Computed values

## CaMgSe₂ (P4/mmm, No. 123)
r2SCAN results
volume: 23.6 Å³/atom

## TiPt2S3Se3 (Cm), -1.5% biaxial strain in the (001) plane
RS-DDH results
calculated smallest direct gap: 0.895 eV

## ZrSi₄C₅ (I4̄, No. 82)
HSE06 results
volume: 11.3 Å³/atom

## AgInI4 (I-4), at 3 GPa
r2SCAN+D3(BJ)-ATM results
volume: 34.9 Å³/atom

## L12 titanium trialuminide (Pm3̄m, No. 221)
PBEsol results
density of states within about 0.2 eV of the Fermi level: 0.591 states/eV per atom
mean Fermi velocity: 5.204 10⁵ m/s

## Mo₂Ni (I4/mcm, No. 140)
BEEF-vdW results
lowest optical phonon at the zone centre (negative if imaginary): 126.2 cm⁻¹

## Sc3InN4 (Cmmm)
HSE06 results
calculated band gap: 1.87 eV

## MgZnSeTe (R3m, No. 160), biaxially strained by +1.6% in the (0001) plane
r2SCAN results
strain normal to the (0001) plane: -1.116 %

## Hf₂SnSb₃ (P4̄m2, No. 115), +2.25% biaxial strain in (100), no Poisson relaxation
r2SCAN results
density of states within about 0.2 eV of the Fermi level: 0.373 states/eV per atom
energy relative to the unstrained cell: 15.87 meV/atom
mean in-plane stress, positive in tension: 4.447 GPa

## CrNi (P4/mmm, No. 123)
PET-OMat-S (machine-learned potential) results
remark: without LO-TO splitting
top optical phonon: 279 cm-1

## CaPbHf₂O₆ (Imm2, No. 44), using the SrPbHf₂O₆ cell parameters
PBEsol results
mean distance to the nearest neighbour: 2.170 Å
mean distance from the Ca site to its 5 nearest neighbours: 2.454 Å

## KSbSe₂ (R3̄m, No. 166)
MS0 results
calculated smallest direct gap: 1.364 eV

## SrSnTe₂ (R3̄m, No. 166)
r2SCAN results
remark: without LO-TO splitting
top optical phonon: 134 cm-1

## Sr₂AsCl (R3̄m, No. 166), biaxially strained by +3% in the (0001) plane
LDA results
lowest optical phonon at the zone centre (negative if imaginary): 98.52 cm⁻¹
mean electronic relative permittivity: 6.446
long-wavelength refractive index (mean over directions): 2.539

## Ca₃ZnAl₃Sn₂ (P6̄2m, No. 189)
SevenNet-0 (machine-learned potential) results
elastic constant C44: 18.86 GPa
Poisson's ratio (Hill average): 0.332
longitudinal speed of sound in a polycrystal: 4.203 km/s
transverse speed of sound in a polycrystal: 2.108 km/s
elastic Debye temperature: 246.2 K

## Sr₂Au (Fm3̄m, No. 225)
HSE06 results
density of states within about 0.2 eV of the Fermi level: 0.789 states/eV per atom
mean Fermi velocity: 5.038 10⁵ m/s

## Mg2SnGeN4 (Pc)
r2SCAN results
density: 4.798 g/cm³
mean distance to the nearest neighbour: 1.940 Å
lattice constant a: 5.328 Å
lattice constant b: 5.713 Å
lattice constant c: 8.576 Å
β of the conventional cell: 128.3 °

## WPd₄ (R3̄m, No. 166)
r2SCAN results
volume: 15.1 Å³/atom

## Ta₃W₅ (Cmmm, No. 65)
BLYP results
remark: doubtful: it includes the strain energy of another functional's geometry
energy of formation: -0.08 eV/atom

## CaAl2C2 (P-3m1), -3.6% biaxial strain in the (0001) plane, other dimensions held
PBEsol results
energy relative to the unstrained cell: 43.05 meV/atom
mean in-plane stress, positive in tension: -16.05 GPa

## Hg4SeTe3 (I-42m)
PET-OMAD-S (machine-learned potential) results
remark: without LO-TO splitting
top optical phonon: 156 cm-1

## Ti₄MoPd₃ (P4/mmm, No. 123)
HSE06 results
density of states within about 0.2 eV of the Fermi level: 0.752 states/eV per atom

## Mg3TiRh4 (R-3m)
LDA results
energy of formation: -0.64 eV/atom

## Ti4Pt4SnSi3 (I-42m)
OFR2 results
remark: doubtful: it includes the strain energy of another functional's geometry
energy of formation: -0.96 eV/atom